Calculations on the reaction O-H* + Ru(EtCp)2 → O-Ru(EtCp)* + EtCpH (Ru(EtCp)2 = bis(ethylcyclopentadienyl)ruthenium) at a full inhibitor layer of dichlorodimethylsilane (bound by SiMe2Cl2 + H* → SiC2H6Cl* + HCl; 2.8 per nm²), less one molecule per cell, on a-SiO2 with a surface OH coverage of 4.1 per nm² (1.45 nm² cell, gas at 10 Pa) with transition-state theory on optB88-vdW//r2SCAN+rVV10 (remark: not checked against measurements; one patch of a glass that a learned potential made; the slab has a lower form; with estimated vibrations) yield an Arrhenius activation energy at 250 °C, relative to the adsorbed state of 2.42 eV, a base-10 logarithm of the unimolecular rate constant from the adsorbed state in s⁻¹ at 250 °C of -12.3, a log10(k_rev/s⁻¹) at 250 °C of 7.0, an Arrhenius activation energy of the gaseous product's desorption step, 250 °C of 0.79 eV, a log10 k in s⁻¹ for the product desorption step at 250 °C of 10.1 and a decadic logarithm of the reaction probability per incident molecule at 250 °C of -20.5.
Calculations on the reaction N-H* + MoCl5 → N-MoCl4* + HCl at a full inhibitor layer of HCOOH (bound by HCOOH + NH2* → CHO2* + NH3; 4.3 per nm²), less one molecule per cell, on amorphous Si3N4 film surface with NH2 and NH site densities of 4.3 and 4.3 nm⁻², respectively (1.16 nm² cell, gas at 10 Pa) with transition-state theory on optB88-vdW//r2SCAN+rVV10 (remark: not checked against measurements; its edge-sharing tetrahedra may be unusually reactive; one patch of a glass that a learned potential made; the slab has a lower form; with estimated vibrations) yield an Arrhenius activation energy at 400 °C, relative to the adsorbed state of 1.29 eV, a base-10 logarithm of the unimolecular rate constant from the adsorbed state in s⁻¹ at 400 °C of 3.5, a log10(k_rev/s⁻¹) at 400 °C of 4.5 and a decadic logarithm of the reaction probability per incident molecule at 400 °C of -4.1.
With transition-state theory on optB88-vdW//r2SCAN+rVV10, we obtain for the reaction [C2H5O]* + MoF6 → F* + [C2H5O]MoF5 at a full inhibitor layer of ethanol (bound by EtOH + OH* → C2H5O* + H2O; 5.4 per nm²) on a-Al2O3 with a surface OH coverage of 7.2 per nm² (1.11 nm² cell, gas at 10 Pa) (remark: not checked against measurements; a higher saddle may lie on the way; from a constrained structure, not a true saddle; one patch of a glass that a learned potential made; the slab has a lower form; with estimated vibrations) an Arrhenius activation energy at 400 °C, relative to the adsorbed state of 0.18 eV, a base-10 logarithm of the unimolecular rate constant from the adsorbed state in s⁻¹ at 400 °C of 11.9, a log10(k_rev/s⁻¹) at 400 °C of 3.5 and a decadic logarithm of the reaction probability per incident molecule at 400 °C of -2.5.
With transition-state theory on r2SCAN+rVV10, we obtain for the reaction C7H5O* + H2O → benzaldehyde + OH* at a full inhibitor layer of benzaldehyde (bound by benzaldehyde → C7H5O* + ½ H2; 2.0 per nm²) on clean W(110) (1.48 nm² cell, gas at 10 Pa) (remark: this method missed its lab check on layers' densities and losses; includes a rearrangement of the surface) an Arrhenius activation energy at 250 °C, relative to the adsorbed state of 0.38 eV, a log10 of the pre-exponential factor for the reaction from the adsorbed state in s⁻¹ at 250 °C of 12.8 and a base-10 logarithm of the unimolecular rate constant from the adsorbed state in s⁻¹ at 250 °C of 9.2.